First-principles data

phonons alone in PBEsol, at 300 K gives SrPd2Cu3 [No. 191] a mean free path of electrons at 300 K of 20.8 nm. r²SCAN+rVV10 predicts that ThRh3Ga2 [No. 191] has a density of 11.09 g/cm³, an energy above competing phases of 1 meV/atom, a cohesive energy of 5.86 eV/atom and a states at Fermi level of 0.30 per eV per atom. r²SCAN+rVV10 gives K2Ga2As2O7 [P-3m1] a volume of 17 Å³ per atom. GGA-PBE gives ZrCo2B2 [No. 139] a calculated band gap of 0.0 eV. HSE gives TlF [No. 57] a calculated least direct gap of 3.84 eV. r²SCAN gives CaTc2Si2 [I4/mmm] a shear modulus of 43.8 GPa and a Young's modulus of 118 GPa. r²SCAN predicts that Zr2AsTe2 [No. 166] has a spin polarisation of the current, negative for the minority spin of 0.0 %, a lowest plasma frequency of any direction of 2.02 eV, a highest plasma frequency of any direction of 4.29 eV, a resistivity times mean free path of 23.3 10⁻¹⁶ Ω m², a resistivity times mean free path, along the best axis of 17.3 10⁻¹⁶ Ω m² and a resistivity times mean free path, along the worst axis of 76.4 10⁻¹⁶ Ω m². r²SCAN+rVV10 predicts that BaPbF6 [P-1] has a bulk modulus of 45 GPa. GGA-PBEsol gives Ti2ZnC [No. 166] a formation energy of -0.6 eV per atom. r²SCAN+U gives Ni3FeO4 [No. 69] a largest atomic moment of 3.42 μB, a magnetisation of 0.00 T and a lead of parallel spins over the best other order of -92 meV per magnetic atom. r²SCAN predicts that CoNiBe2 [No. 26] has a volume of 9 Å³ per atom. rev-vdW-DF2 gives LiAl(CN2)2 [C2/m] a density of 2.41 g/cm³ and an energy above competing phases of 34 meV/atom. r²SCAN predicts that Li8AlN [No. 156] has a volume of 19 Å³ per atom. r²SCAN+rVV10 predicts that 2H-CdI2 has a hole mass in the heaviest direction of 2.45 mₑ, a holes' distance to the next band at their edge of 0.26 eV, an electrons' least distance to the next band, among the states near their edge of 2.52 eV, a holes' least distance to the next band, among the states near their edge of 0.00 eV and a mean electron mass within the layers of 0.43 mₑ. r²SCAN gives SrSbO2Cl [No. 63] an electronic permittivity by r2SCAN of 3.87. r²SCAN+rVV10 gives Ca7Zn4Ga4 [No. 44] a magnetic moment of 0.0 μB per atom. r²SCAN+rVV10 predicts that S3O8 [No. 1] has a volume of 14 Å³ per atom. r²SCAN+rVV10, from the optical spectrum gives NaW2O2Br6 [No. 71] a plasma energy of the free electrons of 1.86 eV. r²SCAN gives Lu2CuS4 [No. 227] a volume of 22 Å³ per atom. r²SCAN+rVV10 predicts that InSCl [P21/m] has a hole mass in the heaviest direction of 4.14 mₑ, a holes' distance to the next band at their edge of 0.37 eV, an electrons' least distance to the next band, among the states near their edge of 0.38 eV, a holes' least distance to the next band, among the states near their edge of 0.31 eV, an electron mass in the lightest direction within the layers of 0.29 mₑ and a ratio of the heaviest to the lightest electron mass within the layers of 1.0. HSE predicts that Cs2VO3F [Cm] has a calculated least direct gap of 5.40 eV. HSE06+D3 predicts that NaSbO2 [P21/m] has a calculated band gap of 2.8 eV. r²SCAN gives Na3Zn2SbO6 [No. 12] a magnetic moment of 0.0 μB per atom. r²SCAN gives MoBeB [No. 187] a phonon-limited resistivity at 300 K along the best direction in r2SCAN of 6.50 μΩ cm, a ratio of the highest to the lowest resistivity by direction in r2SCAN of 1.6, a phonon-limited resistivity at 77 K by Ziman's formula in r2SCAN of 0.70 μΩ cm, a rise of the phonon-limited resistivity with temperature at 300 K in r2SCAN of 0.436 % per K, a Drude lifetime of the electrons at 300 K in r2SCAN of 15.8 fs and a plasma energy in r2SCAN of 5.98 eV. r²SCAN+rVV10 gives IrSbTe [No. 31] a density of 10.64 g/cm³ and a cohesive energy of 4.78 eV/atom. When IrSbTe (pyrite type, P213) is measured, the density is 11.2 g/cm³ (298 K, ordered, X-ray density). r²SCAN predicts that CeRhSb [No. 186] has a formation energy of -1.0 eV per atom. r²SCAN+rVV10 predicts that NiPtSi2Se2 [No. 6] has a volume of 17 Å³ per atom. rev-vdW-DF2 predicts that 2H-MoSe2 [No. 194] has a density of 6.85 g/cm³. As measured, it has a density of 6.9 g/cm³ (hexagonal, 298 K). GGA-PBEsol predicts that BaAuSi [No. 194] has a phonon-limited resistivity at 300 K of 36 μΩ cm. GW (G0W0 from r²SCAN) predicts that Na3H(OH)2 [No. 8] has a calculated band gap of 6.8 eV. r²SCAN, of the electrons alone, at long wavelengths predicts that RbB2F7 [No. 44] has a birefringence of 0.016 and a refractive index of 1.293. LDA predicts that Y2ZrO5 [No. 2] has an electronic permittivity of 4.53, a lowest optical vibration at Γ of 100 cm⁻¹, a highest vibration at Γ, with the longitudinal shift of 721 cm⁻¹ and a mean frequency of the polar vibrations of 264 cm⁻¹.